Calculated properties

Within MACE-MPA-0+D3(BJ) (machine-learned potential), In2TeSe in R3m is found to have an elastic tensor component C44 of 7.55 GPa and a Voigt-Reuss-Hill Poisson ratio ν_VRH of 0.294.
W4C2SiGe in P-6m2 was studied in DFT (PBEsol), where its bulk elastic modulus equals 257 GPa.
Within DFT (PBEsol), Be₃Zn₂SeTe₄ in R3m, No. 160 (-2.25% uniaxial deformation along [112̄0]) (remark: doubtful) is found to have a ⟨ε∞⟩ of 7.860 and a static refractive index n(0) averaged over directions of 2.804.
IrAg₂CuAl₄ in P3m1, No. 156 (+0.8% uniaxial deformation along [112̄0]) was studied in hybrid DFT (HSE06), where its calculated band-gap energy equals 0.00 eV.
Sr₂TaNO₃ in Cmcm, No. 63 was studied in DFT (r2SCAN), where its longest Sr bond length in the first coordination shell equals 2.866 Å.
Within DFT (PBEsol), CdPbF₆ in R3̄, No. 148 (+1.5% equibiaxial strain in (0001)) is found to have a lowest ω_opt(Γ) (< 0 if imaginary) of 87.91 1/cm.
Within DFT (PBEsol), ScTi₂InC in P4/mmm, No. 123 is found to have an E_f of -0.64 eV per atom.
Y₂CuPt in Fm3̄m, No. 225 was studied in hybrid DFT (HSE06), where its volume per atom equals 21.1 A^3/atom.